First-principles data

3.0×10²¹ cm⁻³ Ga-doped SiC (polytype 4H, P63mc, C-site dopant fraction 6.25%) (periodic neutral impurity centers of 3m symmetry, hexagonal site with a first shell of 4 Si, pristine r2SCAN lattice vectors, non-SOC calculation) was studied in DFT-r2SCAN (remark: not checked against measurements; another form is close in energy, and other methods may prefer it; the conduction band edge is ill-defined), where its shift on doping of the fourth-lowest level into which the conduction band edge splits (minority spin) equals 0.280 eV and its spectral weight of the fourth-lowest level into which the conduction band edge splits (minority spin) equals 53 %.
hexagonal 2H-WS2 (P63/mmc) with S sites 2.08% occupied by N (7.7×10²⁰ dopants/cm³) (bulk layered host at its undoped r2SCAN+rVV10 lattice constants, regularly spaced neutral dopants, without spin-orbit effects) was studied in HSE06 on r²SCAN+rVV10 geometries (remark: not checked against measurements; its carriers are neither clearly free nor bound), where its shift on doping of the fourth-lowest level into which the conduction band edge splits equals 0.229 eV and its spectral weight of the fourth-lowest level into which the conduction band edge splits equals 10 %.
Within LAK on r²SCAN geometries, Si3Ge (space group P-4m2) with 12.5% of the Ge atoms replaced by N (1.5×10²¹ cm⁻³) (ordered alloy, periodic array of neutral dopants, at the undoped r2SCAN lattice, site symmetry m, no spin-orbit coupling) (remark: not checked against measurements; another form is close in energy, and other methods may prefer it) is found to have a shift on doping of the fourth-lowest level into which the conduction band edge splits (majority spin) of 0.724 eV and a spectral weight of the fourth-lowest level into which the conduction band edge splits (majority spin) of 19 %.
InP (space group F-43m) doped with C to 1.2×10²¹ cm⁻³ (6.25% substitution of In) (periodic array of neutral dopants, at the undoped r2SCAN+rVV10 lattice, site symmetry 3m, no spin-orbit coupling) was studied in DFT-r2SCAN (remark: not checked against measurements; another form is close in energy, and other methods may prefer it), where its shift on doping of the fourth-lowest level into which the conduction band edge splits (majority spin) equals 1.017 eV and its spectral weight of the fourth-lowest level into which the conduction band edge splits (majority spin) equals 22 %.
1.0×10²¹ cm⁻³ Te-doped SiC (polytype 4H, P63mc, C-site dopant fraction 2.08%) (periodic array of neutral dopants, site beside 4 Si (hexagonal), at the undoped r2SCAN lattice, site symmetry m, no spin-orbit coupling) was studied in LAK on r²SCAN geometries (remark: not checked against measurements; another form is close in energy, and other methods may prefer it; the conduction band edge is ill-defined), where its shift on doping of the fourth-lowest level into which the conduction band edge splits equals 0.129 eV and its spectral weight of the fourth-lowest level into which the conduction band edge splits equals 13 %.